Simulation summary

formula	symmetry	case	method	result
MgCdSi<sub>2</sub>P<sub>4</sub>	I-4	Ir on the Si site (Ir<sub>Si</sub>)	the study of a defect (r2SCAN, along one configuration coordinate)	full width at half maximum of the defect emission at room temperature 0.26 eV; defect electron-phonon coupling strength (Huang-Rhys S) 6.5
C2N2Se	Cmce	Sb on Se's site	the study of a defect (r2SCAN+rVV10, along one configuration coordinate)	full width at half maximum of the defect emission at room temperature 0.32 eV; defect electron-phonon coupling strength (Huang-Rhys S) 4.0
Y<sub>4</sub>Al<sub>2</sub>O<sub>9</sub>	P2<sub>1</sub>/c	Co on the Al site (Co<sub>Al</sub>)	the study of a defect (r2SCAN, along one configuration coordinate)	full width at half maximum of the defect emission at room temperature 0.68 eV; defect electron-phonon coupling strength (Huang-Rhys S) 15.3
B8 MgTe	-	In on the Mg site (In<sub>Mg</sub>)	the study of a defect (r2SCAN+rVV10, along one configuration coordinate)	full width at half maximum of the defect emission at room temperature 0.28 eV; defect electron-phonon coupling strength (Huang-Rhys S) 13.7
fergusonite LuNbO<sub>4</sub>	C2/c	Mn on the Lu site (Mn<sub>Lu</sub>)	the study of a defect (r2SCAN, along one configuration coordinate)	full width at half maximum of the defect emission at room temperature 0.73 eV; defect electron-phonon coupling strength (Huang-Rhys S) 22.0
Sn<sub>5</sub>W<sub>8</sub>O<sub>22</sub>	P6<sub>3</sub>/m	In on the Sn site (In<sub>Sn</sub>)	the study of a defect (r2SCAN, along one configuration coordinate)	full width at half maximum of the defect emission at room temperature 0.46 eV; defect electron-phonon coupling strength (Huang-Rhys S) 12.2
24R-SiC	-	Ni on the Si site (Ni<sub>Si</sub>)	the study of a defect (r2SCAN, along one configuration coordinate)	full width at half maximum of the defect emission at room temperature 0.39 eV; defect electron-phonon coupling strength (Huang-Rhys S) 3.0
baddeleyite-type HfO<sub>2</sub>	-	N on the O site (N<sub>O</sub>)	the study of a defect (r2SCAN, along one configuration coordinate)	full width at half maximum of the defect emission at room temperature 0.62 eV; defect electron-phonon coupling strength (Huang-Rhys S) 20.2
Mg<sub>3</sub>HgS<sub>4</sub>	P-43m	Na on the Hg site (Na<sub>Hg</sub>)	the study of a defect (r2SCAN, along one configuration coordinate)	full width at half maximum of the defect emission at room temperature 0.43 eV; defect electron-phonon coupling strength (Huang-Rhys S) 17.5
Al<sub>2</sub>CS	I-42d	Li on the Al site (Li<sub>Al</sub>)	the study of a defect (r2SCAN, along one configuration coordinate)	full width at half maximum of the defect emission at room temperature 0.48 eV; defect electron-phonon coupling strength (Huang-Rhys S) 10.5
HgZn<sub>3</sub>Se<sub>4</sub>	Pmn2<sub>1</sub>	Cu on the Hg site (Cu<sub>Hg</sub>)	the study of a defect (r2SCAN+rVV10, along one configuration coordinate)	full width at half maximum of the defect emission at room temperature 0.23 eV; defect electron-phonon coupling strength (Huang-Rhys S) 7.9
Hf<sub>3</sub>TiO<sub>8</sub>	I-42m	Bi on the Ti site (Bi<sub>Ti</sub>)	the study of a defect (r2SCAN, along one configuration coordinate)	full width at half maximum of the defect emission at room temperature 0.72 eV; defect electron-phonon coupling strength (Huang-Rhys S) 13.3
SiSe<sub>2</sub>	P2<sub>1</sub>/c	Sn on the Se site (Sn<sub>Se</sub>)	the study of a defect (r2SCAN+rVV10, along one configuration coordinate)	full width at half maximum of the defect emission at room temperature 0.36 eV; defect electron-phonon coupling strength (Huang-Rhys S) 16.1
MgIn<sub>2</sub>SnAs<sub>4</sub>	I-42m	Fe on the Sn site (Fe<sub>Sn</sub>)	the study of a defect (r2SCAN+rVV10, along one configuration coordinate)	full width at half maximum of the defect emission at room temperature 0.19 eV; defect electron-phonon coupling strength (Huang-Rhys S) 4.7
Au<sub>2</sub>(SeO<sub>3</sub>)<sub>2</sub>(SeO<sub>4</sub>)	Cmc2<sub>1</sub>	P on the Se site (P<sub>Se</sub>)	the study of a defect (r2SCAN+rVV10, along one configuration coordinate)	full width at half maximum of the defect emission at room temperature 0.42 eV; defect electron-phonon coupling strength (Huang-Rhys S) 15.1
rankinite (Ca<sub>3</sub>Si<sub>2</sub>O<sub>7</sub>)	-	Al on the Si site (Al<sub>Si</sub>)	the study of a defect (r2SCAN, along one configuration coordinate)	full width at half maximum of the defect emission at room temperature 0.72 eV; defect electron-phonon coupling strength (Huang-Rhys S) 22.2
Sc<sub>2</sub>GeSe<sub>4</sub>	Fd-3m	P on the Se site (P<sub>Se</sub>)	the study of a defect (r2SCAN+rVV10, along one configuration coordinate)	full width at half maximum of the defect emission at room temperature 0.21 eV; defect electron-phonon coupling strength (Huang-Rhys S) 5.8
cinnabar (HgS)	-	Li on the Hg site (Li<sub>Hg</sub>)	the study of a defect (r2SCAN+rVV10, along one configuration coordinate)	full width at half maximum of the defect emission at room temperature 0.35 eV; defect electron-phonon coupling strength (Huang-Rhys S) 19.1
Be2SnSiAs4	I-4	As on Sn's site	the study of a defect (r2SCAN, along one configuration coordinate)	full width at half maximum of the defect emission at room temperature 0.19 eV; defect electron-phonon coupling strength (Huang-Rhys S) 3.1
AgGaTeS	Cc	Sb on Te's site	the study of a defect (r2SCAN+rVV10, along one configuration coordinate)	full width at half maximum of the defect emission at room temperature 0.22 eV; defect electron-phonon coupling strength (Huang-Rhys S) 7.1
Ag<sub>2</sub>CdSiS<sub>4</sub>	I-42m	Fe on the Ag site (Fe<sub>Ag</sub>)	the study of a defect (r2SCAN, along one configuration coordinate)	full width at half maximum of the defect emission at room temperature 0.22 eV
Ba<sub>2</sub>V<sub>2</sub>O<sub>7</sub>	P-1	Bi on the vanadium site (Bi<sub>V</sub>)	the study of a defect (r2SCAN, along one configuration coordinate)	full width at half maximum of the defect emission at room temperature 0.67 eV; defect electron-phonon coupling strength (Huang-Rhys S) 21.5
In<sub>3</sub>AlAs<sub>4</sub>	P-43m	Pt on the In site (Pt<sub>In</sub>)	the study of a defect (r2SCAN+rVV10, along one configuration coordinate)	full width at half maximum of the defect emission at room temperature 0.24 eV; defect electron-phonon coupling strength (Huang-Rhys S) 10.3
wolframite-type ScTaO4	P2/c	Sb on O's site	the study of a defect (r2SCAN, along one configuration coordinate)	full width at half maximum of the defect emission at room temperature 0.58 eV; defect electron-phonon coupling strength (Huang-Rhys S) 13.7
ZrO2	Pca21	Mg on Zr's site	the study of a defect (r2SCAN, along one configuration coordinate)	full width at half maximum of the defect emission at room temperature 1.18 eV; defect electron-phonon coupling strength (Huang-Rhys S) 66.2
Ag2CuPO4	P1	Cr on Cu's site	the study of a defect (r2SCAN, along one configuration coordinate)	full width at half maximum of the defect emission at room temperature 0.46 eV; defect electron-phonon coupling strength (Huang-Rhys S) 13.2
cubic BN	-	B on the N site (B<sub>N</sub>)	the study of a defect (r2SCAN, along one configuration coordinate)	full width at half maximum of the defect emission at room temperature 0.71 eV; defect electron-phonon coupling strength (Huang-Rhys S) 5.1
chalcopyrite-type ZnGeP<sub>2</sub>	-	Sb on the Ge site (Sb<sub>Ge</sub>)	the study of a defect (r2SCAN, along one configuration coordinate)	full width at half maximum of the defect emission at room temperature 0.32 eV; defect electron-phonon coupling strength (Huang-Rhys S) 10.5
Cd4Se3S	Pmn21	As on Se's site	the study of a defect (r2SCAN+rVV10, along one configuration coordinate)	full width at half maximum of the defect emission at room temperature 0.33 eV; defect electron-phonon coupling strength (Huang-Rhys S) 18.2
Li3PaS4	P2/c	Hf on Pa's site	the study of a defect (r2SCAN, along one configuration coordinate)	full width at half maximum of the defect emission at room temperature 0.52 eV; defect electron-phonon coupling strength (Huang-Rhys S) 30.6
MgP<sub>2</sub>	Pna2<sub>1</sub>	Al on the P site (Al<sub>P</sub>)	the study of a defect (r2SCAN, along one configuration coordinate)	full width at half maximum of the defect emission at room temperature 0.32 eV; defect electron-phonon coupling strength (Huang-Rhys S) 10.8
C<sub>5</sub>H<sub>7</sub>ON<sub>3</sub>S·3H<sub>2</sub>O	P-1	Sb on the S site (Sb<sub>S</sub>)	the study of a defect (r2SCAN+rVV10, along one configuration coordinate)	full width at half maximum of the defect emission at room temperature 0.59 eV; defect electron-phonon coupling strength (Huang-Rhys S) 3.4